Compound & Symmetry & System & Functional & Remark & Formation energy [eV] \\
\hline
ordered Cd0.75Zn0.25S0.75Te0.25 & P3m1, no. 156 & neutral zinc antisite on the tellurium site, 32-atom simulation cell, with respect to the elemental phases & r2SCAN+rVV10+SOC & doubtful: it includes the strain energy of another functional's geometry & 2.54 \\
AuBiCs2 & Cmcm, no. 63 & neutral gold antisite on the cesium site, 32-atom simulation cell, with respect to the elemental phases & r²SCAN & - & 1.12 \\
NaBi2TaO6 & R3 & neutral Ta-on-Na antisite, 40-atom cell, from the pure elements & LDA & doubtful: it includes the strain energy of another functional's geometry & 2.11 \\
Cd4S3Se & P-4m2 & neutral S vacancy (site 2 of 2), 32-atom cell, from the pure elements & r²SCAN & - & 3.14 \\
Ni9SbTi2 & P4/mmm, no. 123 & neutral boron in an interstitial position, 48-atom simulation cell, with respect to the elemental phases & PBEsol & - & 0.17 \\
C3Nb2Ti & C2/m, no. 12 & neutral niobium-site vacancy (site 3 of 3), 36-atom simulation cell, with respect to the elemental phases & TM & doubtful: it includes the strain energy of another functional's geometry & 6.03 \\
Cs2AuAs & Cmcm & neutral As vacancy, 32-atom cell, from the pure elements & r2SCAN+D3(BJ)-ATM & doubtful: it includes the strain energy of another functional's geometry & 3.07 \\
BaCoO5Ru & C2/c, no. 15 & neutral barium-site vacancy, 32-atom simulation cell, with respect to the elemental phases & HSE06 & doubtful: it includes the strain energy of another functional's geometry & 9.57 \\
NOZr3 & R-3, no. 148 & neutral interstitial zirconium, 30-atom simulation cell, with respect to the elemental phases & MACE-MPA-0 (machine-learned potential) & - & 4.69 \\
Sr4BiBr5 & C2/m & neutral H interstitial, 30-atom cell, from the pure elements & MACE-MPA-0 (machine-learned potential) & - & 0.27 \\
Al2N2TaTi3 & P3m1, no. 156 & neutral interstitial nitrogen, 32-atom simulation cell, with respect to the elemental phases & r²SCAN & - & -1.12 \\
Zr3Pd4Sb4 & P1 & neutral Zr interstitial, 33-atom cell, from the pure elements & BEEF-vdW & doubtful: it includes the strain energy of another functional's geometry & -1.15 \\
HfPdPtSc & F-43m, no. 216 & neutral platinum antisite on the hafnium site, 32-atom simulation cell, with respect to the elemental phases & HSE06 & doubtful: it includes the strain energy of another functional's geometry & -1.37 \\
Ni4Pd3PtSi8 & Pm, no. 6 & neutral silicon-site vacancy (site 5 of 6), 32-atom simulation cell, with respect to the elemental phases & HSE06 & doubtful: it includes the strain energy of another functional's geometry & 1.31 \\
Ca2NPdRh & P4/mmm, no. 123 & neutral palladium-site vacancy, 40-atom simulation cell, with respect to the elemental phases & optPBE-vdW & doubtful: it includes the strain energy of another functional's geometry & 0.81 \\
Ba5BiGe2 & I4/mcm, no. 140 & neutral interstitial germanium, 32-atom simulation cell, with respect to the elemental phases & HSE06 & doubtful: it includes the strain energy of another functional's geometry & 0.26 \\